{"compound": "Nb(CH₃)₃Cl₂* → Nb(CH₃)₃Cl* + Cl* on the Si-terminated NbSi₂(101̄2) surface", "method": "rev-vdW-DF2", "remark": "the barrier may be too low, as DFT didn't follow the whole path", "TS Nb···Cl distance (bond cleavage) [Å]": 3.38, "magnitude of the TS imaginary frequency with the slab atoms held fixed [1/cm]": 85, "net charge on the adsorbate at the saddle point (Bader partitioning) [e]": -1.23, "ZPE correction to Ea,fwd [eV]": -0.05}